First-principles data

Q: What does r²SCAN give for a Zr substitutional on Ga adjacent to a N substitutional on O in monoclinic gallium oxide (ground-state configuration in each charge state) (remark: the pair may not be bound; not checked against measurements)?
A: The relaxation volume (charge +1, Fermi level at the valence band top) is 10.2 Å³ and the relaxation volume (charge +1, Fermi level at the conduction band bottom) is 17.4 Å³.

Task: estimate the r²SCAN result for an In atom (with a share of the trapped electrons; neighbours O at 2.17, 2.31, 2.37 and 2.47 Å; nearest metal Zn at 3.21 Å; 1.79 Å from the defect) at an O vacancy with one H 2.6 Å away (charge -1; as H on metal; the missing O was bonded to 3 In and 1 Zn; the metals nearest to the vacant site are In at 1.8 Å, Zn at 2.3 Å, In at 2.3 Å, In at 2.6 Å and Zn at 2.8 Å) in a-In–Ga–Zn–O with cation ratio In:Ga:Zn = 2:1:3 (remark: not checked against measurements; a learned potential made the glass; it may ionize in a larger cell; metals trap two of the electrons, and in HSE06 such forms are almost never as stable as charge +1; without the cell's charged background, about 0.2 eV higher per unit of positive charge; with the core hole its sign may differ).
Answer: initial-state In 1s binding-energy shift (relative to its element's mean in the defect-free film) 0.21 eV and initial-state In 1s binding-energy shift (relative to the same atom without the defect) -0.03 eV

Q: What does PBEsol on r2SCAN+rVV10 geometries give for an unsupported 6-cation-layer (010) slab cleaved from ferroelectric o-Hf<sub>0.5</sub>Zr<sub>0.5</sub>O<sub>2</sub> (Pca21) (clean slab, biaxial strain of -3%, polar axis along c, alternating Hf/Zr layers) (remark: not checked against measurements; it may have no barrier to the lower form; only metastable)?
A: The surface energy (mean of both faces, relative to the equally strained crystal) is 1.87 J/m², the energy relative to the bulk monoclinic (P21/c) phase without strain is 612.5 meV per cation and the magnitude of the difference between its faces' vacuum levels is 0.02 eV.

Task: estimate the r²SCAN result for a Ta substitutional on Hf adjacent to a Sn substitutional on Hf in monoclinic hafnium oxide [P2<sub>1</sub>/c] (ground-state configuration in each charge state) (remark: not checked against measurements).
Answer: relaxation volume (charge +1, Fermi level at the valence band top) -3.0 Å³, relaxation volume (charge +1, Fermi level at the conduction band bottom) -2.1 Å³, slope of the formation energy with tensile biaxial strain in the (001) plane (charge +1, Fermi level at the valence band top) 125 meV/% and slope of the formation energy with tensile strain under uniaxial stress along [100] (charge +1, Fermi level at the valence band top) 57 meV/%

Task: estimate the r²SCAN result for bulk GaP (F-43m) in which 1.56% of the phosphorus sites are occupied by sulfur (impurity density 3.9×10²⁰ cm⁻³) (periodically repeated neutral dopants, lattice constants fixed at the undoped r2SCAN values) (remark: the same calculation in HSE06 missed its lab check).
Answer: change from spin-orbit coupling in the optical effective mass (undoped host with as many electrons in rigid bands) 0.0 %

Task: estimate the r2SCAN+rVV10//rev-vdW-DF2 result for the reaction Cu(hfac)(cod)(g) + 11/2 O3(g) → Cu(s) + cod(g) + 5/4 CF4(g) + 15/4 CO2(g) + 11/2 O2(g) + HF(g) (cod: 1,5-cyclooctadiene, hfac: hexafluoroacetylacetonate) (remark: this method missed its lab check, putting depositions too far uphill).
Answer: electronic reaction energy -22.23 eV, reaction free energy with each gas at 1 bar (200 °C) -26.47 eV, reaction free energy with each gas at 1 bar (300 °C) -27.35 eV and reaction free energy with each gas at 1 bar (400 °C) -28.20 eV

Task: estimate the HSE06 result for Mg on Al's site next to Y on Al's site in α-Al2O3 [R-3c] (charge 0, spin 1/2, about C1 symmetry, nucleus: Mg with 6 O at 1.90 to 2.30 Å, part of the defect, 2.3 Å from the atom with the most spin) (remark: the isotropic part lacks core polarization).
Answer: isotropic ²⁵Mg hyperfine coupling a 3.03 MHz and axial ²⁵Mg hyperfine coupling b (A∥ = a + 2b) -0.15 MHz

Task: estimate the ωB97M-V/SMD//B3LYP-D4 result for the intermediate state in Mo-O bond cleavage by F⁻(aq) in MoO<sub>3</sub> modeled as the cluster MoO<sub>2</sub>(OH)-OMoO<sub>2</sub>OH (2 further explicit waters, etchant at 1 mol/L, a path on which the metal first binds the new group; at this point: with the bond whole and a new group other than water on the metal).
Answer: Mo-O Wiberg bond order (bond to the leaving group) 0.75, intrinsic atomic orbital charge on the central Mo 1.92 e, intrinsic atomic orbital charge on the leaving O -0.83 e and Mo-F Wiberg bond order (new bond) 0.55

Q: What does PBEsol ΔSCF on r2SCAN geometries give for a Li substitutional on Ga adjacent to a F substitutional on N in alpha-gallium nitride (charge 0, atom: F with 3 Ga at 2.11 to 2.16 Å and 1 Li at 2.23 Å, part of the defect) (remark: such values missed their lab check, which had only other elements)?
A: The core-level F 1s binding-energy shift (relative to F on N's site at charge +2) is -0.75 eV.

Task: estimate the r²SCAN result for an Ca atom inserted into amorphous LaAlO<sub>3</sub> (q = +2, mean over supercells) (remark: a learned potential made the glass).
Answer: Bader charge of Ca (at the transition state of migration) 1.51 e, net spin moment (at the transition state of migration) 0.0 μB, distance from Ca to its nearest atom (at the transition state of migration) 2.11 Å and strain energy of the glass (at the transition state of migration) 3.91 eV

Q: What does harmonic transition-state theory on rev-vdW-DF2 give for the reaction Rh(C2H4)2* → Rh(C2H4)* + C2H4* on Rh(100) (remark: this method missed its lab check on barriers)?
A: The log10 of the forward rate constant in s⁻¹ (200 °C) is 10.6, the log10 of the forward rate constant in s⁻¹ (300 °C) is 11.1, the log10 of the forward rate constant in s⁻¹ (400 °C) is 11.4 and the log10 of the backward rate constant in s⁻¹ (300 °C, per site at unit coverages) is 10.5.

Q: What does r2SCAN+rVV10 give for the etch reaction CaF2(s) + H2(g) → CaHF(g) + HF(g) of periodic bulk crystal of CaF<sub>2</sub> [Fm-3m]?
A: The overall reaction energy per atom removed is 6.90 eV.

Q: What does ωB97X-D3(BJ) give for the gas-phase reaction of Rh(C<sub>2</sub>H<sub>4</sub>)(acac) with PH<sub>3</sub> to give RhH(C<sub>2</sub>H<sub>4</sub>)(acac)(PH<sub>2</sub>) (acac: acetylacetonate) (remark: the bond is only partly broken in the product)?
A: The P-H distance (broken bond, in the product) is 1.68 Å, the P-H Mayer bond order (broken bond, in the product) is 0.50, the Rh-P distance (new bond in the product) is 2.31 Å, the Rh-P Mayer bond order (new bond in the product) is 0.75, the Rh-H distance (new bond in the product) is 1.60 Å and the Rh-H Mayer bond order (new bond in the product) is 0.50.

Q: What does r2SCAN-D4/SMD//B3LYP-D4 give for Ge–O bond scission in Ge(OH)<sub>3</sub>-OGe(OH)<sub>3</sub>, a molecular model of GeO<sub>2</sub>, via acidic hydrolysis with H<sub>3</sub>O⁺ in water (2 additional explicit water molecules, 1 M etchant, associative pathway, not the lowest path found) (remark: this method missed its lab check; probably too high, as the hydronium must stay beside the bond)?
A: The Gibbs energy barrier at 25 °C (largest rise from the reactants or any minimum reached first) is 49.8 kJ/mol.

Q: What does PBEsol ΔSCF on r2SCAN+rVV10 geometries give for a Cl atom (bonded to 3 Ni of the surface) of the adsorbed product of the step MoO2Cl2 → MoO2Cl* + Cl* on clean Ni(111) surface (surface concentration Γ = 1.20 nm⁻²) (remark: not checked against measurements; the product may have lower forms)?
A: The core-level Cl 2p3/2 binding-energy shift (relative to Cl bonded to Mo in gaseous MoO2Cl2, after adding the adsorbate-free surface's work function) is -2.65 eV.

Task: estimate the r²SCAN result for an O atom (bonded to 1 In, 1 Ga and 1 Zn; 3.14 Å from the defect) at an O vacancy (charge +2; the missing O was bonded to 1 In and 2 Ga; nearest metals In at 1.9 Å, Ga at 2.5 Å, Ga at 2.6 Å, Ga at 3.0 Å and Ga at 3.3 Å) in a-In–Ga–Zn–O with cation ratio In:Ga:Zn = 2:3:1 (remark: such values missed their lab check; a learned potential made the glass).
Answer: quadrupole coupling C_Q of ¹⁷O -2.18 MHz and field-gradient asymmetry η 0.65